Calculated properties

Pb4S4Se3Sn4Te (space group Cm) by DFT (LDA) (remark: doubtful: it includes the strain energy of another functional's geometry) => energy relative to the composition-weighted average of PbSnSSe and PbSnSTe in their R-3m forms 14.62 meV atom⁻¹